DFT results

According to PET-MAD corrected by r²SCAN+U, by classical dynamics, BaLaF$_5$ in C2/c (element: F, temperature: 800, vacancies: 0) (remark: from a line fitted to a curved Arrhenius plot, from simulated cells that differ widely) has an activation energy of fluorine self-diffusion in the defect-free crystal from molecular dynamics with a DFT-corrected interatomic potential of 0.42 eV.
According to PET-OMat corrected by r²SCAN, by classical dynamics, Sc$_4$Nb$_4$F$_{27}$ in P-1 (element: F, temperature: 800, vacancies: 0) has an activation energy of fluorine self-diffusion in the defect-free crystal from molecular dynamics with a DFT-corrected interatomic potential of 0.35 eV.